Crystal  Symmetry  Case  Theory  Remark  Substitution energy [eV]
Mg2CdZn3O6  P3m1  F substituting for O (site 5 of 6), 1 in 18  LDA  doubtful: it includes the strain energy of another functional's geometry  -0.86
SnGeO4  Pmn21  Si substituting for Sn, 1 in 4  PET-OMat-S (machine-learned potential)  -  -2.53